First-principles data

When a neutral I vacancy (site 2 of 2) in Na2TlBiI6 in R3 (30-atom cell) is calculated with r2SCAN+D3(BJ), the net spin magnetisation per cell is 1 μ_B and the max. atomic spin moment ms is 0.473 μ_B.
When monoclinic Sc₈Cd₃Ag intermetallic in C2/m is calculated with r2SCAN, the electronic density of states near the Fermi level (within about 0.4 eV) is 1.295 states/eV per atom and the alloy formation enthalpy from the I4/mmm parent compounds Sc₂Cd and Sc₂Ag is 12.13 meV/atom.